First-principles data

| compound | system | functional | remark | quadrupole coupling C_Q of ¹⁷O [MHz] | field-gradient asymmetry η |
|---|---|---|---|---|---|
| amorphous multicomponent oxide with In, Ga and Zn cations in a mole ratio of 5:1:3 | O atom (of a hydroxyl; neighbours In at 2.10 Å (which has 5 O), In at 2.23 Å (6 O); H at 0.969 Å; 0.97 Å from the defect) at interstitial H (charge -1; as a hydroxyl; nearest metals In at 2.5 Å, In at 2.6 Å, In at 2.6 Å, Ga at 2.7 Å and Zn at 3.0 Å) | HSE06 on r²SCAN geometries | such values missed their lab check; a learned potential made the glass; it may ionize in a larger cell; metals trap two of the electrons, and in HSE06 such forms are almost never as stable as charge +1 | -6.17 | 0.13 |